r2SCAN run on InGaZnO4 quenched into the amorphous state at 3 K ps⁻¹, 96 O atoms, pristine structure from quench run 6 (remark: not checked against measurements; a learned potential made the glass) finished: mean initial-state O 1s binding-energy shift (of the 8 bonded to 2 Ga and 1 Zn, relative to the mean of all) = 0.17 eV, mean initial-state O 1s binding-energy shift (of the 3 bonded to 2 Ga and 2 Zn, relative to the mean of all) = 0.28 eV, mean initial-state O 1s binding-energy shift (of the 8 bonded to 2 In and 1 Ga, relative to the mean of all) = -0.18 eV, mean initial-state O 1s binding-energy shift (of the 4 bonded to 2 In and 2 Ga, relative to the mean of all) = 0.44 eV, mean initial-state O 1s binding-energy shift (of the 9 bonded to 2 In, 1 Ga and 1 Zn, relative to the mean of all) = -0.04 eV, mean initial-state O 1s binding-energy shift (of the 4 bonded to 2 In and 1 Zn, relative to the mean of all) = -0.35 eV